NaYbSe₂ (P6₃/mmc, no. 194)
functional: HSE06
lattice parameter a: 4.039 Å
lattice parameter c: 14.19 Å
volumetric mass density: 5.863 g cm⁻³
mean distance to the closest neighbouring atom: 2.874 Å
mean Na–neighbor distance (6 nearest neighbors): 3.056 Å

Zn₂VSe₂S₂ (C2, no. 5), (1,1) superlattice
functional: HSE06
net magnetization: 0.14 μB/atom

TaCoNiAl (R3̄m, no. 166), (2,2) superlattice
functional: PET-OMat-S (machine-learned potential)
formation energy from the elements: -0.45 eV/atom

Fe₆AlGa (Pmmm, no. 47), (3,3) superlattice
functional: TASK
electronic density of states near the Fermi level (within about 0.4 eV): 0.673 states/eV per atom
spin polarization near the Fermi level: -56.82 %
maximum site-projected spin moment: 2.685 μB

HfCo₄Zn (F4̄3m, no. 216)
functional: SevenNet-l3i5 (machine-learned potential)
Hill shear modulus: 60.53 GPa
E_VRH: 163.5 GPa
elastic stiffness constant C11: 248.5 GPa
elastic stiffness constant C12: 148.6 GPa
elastic stiffness constant C44: 68.81 GPa
maximum phonon frequency at Γ (simulation cell): 339.7 cm-1

CoNiAlSi₂ (P2/c, no. 13), (2,2) superlattice
functional: HSE06
theoretical VBM–CBM gap: 0.00 eV

Ni₂MnFe (Pmmm, no. 47), (3,3) superlattice
functional: PBEsol
remark: doubtful
volumetric mass density: 8.709 g cm⁻³
mean distance to the closest neighbouring atom: 2.463 Å
lattice parameter a: 3.496 Å
unit-cell edge length b: 3.545 Å
lattice parameter c: 10.53 Å
mean Fe–neighbor distance (12 nearest neighbors): 2.484 Å

NaSrHgBi (F4̄3m, no. 216)
functional: PET-MAD-S 1.6 (machine-learned potential)
formation energy from the elements: -0.69 eV/atom